According to HSE06, a Se_O center in m-HfO2 (lowest formation energy configuration for each q) (remark: not checked against measurements) has a (+2/0) charge transition level above the VBM at -1.5% hydrostatic volume change of 2.249 eV, a (+2/0) charge transition level above the VBM at +1.5% hydrostatic volume change of 2.308 eV, an ε(+2/0) − E_VBM at -2% biaxial (001) strain of 2.432 eV, an ε(+2/0) − E_VBM at +2% biaxial (001) strain of 2.200 eV, a Fermi level above E_V at which the stable charge state changes between +2 and 0, at -1% strain under uniaxial stress along [100] of 2.273 eV and a Fermi level above E_V at which the stable charge state changes between +2 and 0, at +1% strain under uniaxial stress along [100] of 2.279 eV.
According to HSE06, a Bi_Hf center in zircon-type HfSiO4 (lowest formation energy configuration for each q) (remark: the supercell may bias an open shell's anisotropy; not checked against measurements) has a (0/-1) charge transition level above the VBM at -1.5% hydrostatic volume change of 2.192 eV, a (0/-1) charge transition level above the VBM at +1.5% hydrostatic volume change of 1.903 eV, an ε(0/-1) − E_VBM at -2% biaxial (001) strain of 2.348 eV, an ε(0/-1) − E_VBM at +2% biaxial (001) strain of 1.784 eV, a Fermi level above E_V at which the stable charge state changes between 0 and -1, at -1% strain under uniaxial stress along [100] of 2.114 eV and a Fermi level above E_V at which the stable charge state changes between 0 and -1, at +1% strain under uniaxial stress along [100] of 1.981 eV.
At the HSE06 level, a C_i center in β-Ga2O3 in C2/m, No. 12 (lowest formation energy configuration for each q) (remark: not checked against measurements) shows a (+2/0) charge transition level above the VBM at -1.5% hydrostatic volume change of 3.425 eV, a (+2/0) charge transition level above the VBM at +1.5% hydrostatic volume change of 3.401 eV, an ε(+2/0) − E_VBM at -2% biaxial (001) strain of 3.608 eV, an ε(+2/0) − E_VBM at +2% biaxial (001) strain of 3.122 eV, a Fermi level above E_V at which the stable charge state changes between +2 and 0, at -1% strain under uniaxial stress along [100] of 3.461 eV and a Fermi level above E_V at which the stable charge state changes between +2 and 0, at +1% strain under uniaxial stress along [100] of 3.361 eV.
At the HSE06 level, Hf on Al's site in wurtzite AlN in P63mc (in its lowest form at each charge) (remark: the spin is unsure; not checked against measurements) shows a (0/-1) charge transition level above the VBM at -1.5% hydrostatic volume change of 5.472 eV, a (0/-1) charge transition level above the VBM at +1.5% hydrostatic volume change of 5.405 eV, an ε(0/-1) − E_VBM at -2% biaxial (001) strain of 5.801 eV, an ε(0/-1) − E_VBM at +2% biaxial (001) strain of 5.094 eV, an ε(0/-1) − E_VBM for the lowest-energy orientation under [100] uniaxial stress at -1% strain of 5.512 eV and an ε(0/-1) − E_VBM for the lowest-energy orientation under [100] uniaxial stress at +1% strain of 5.380 eV.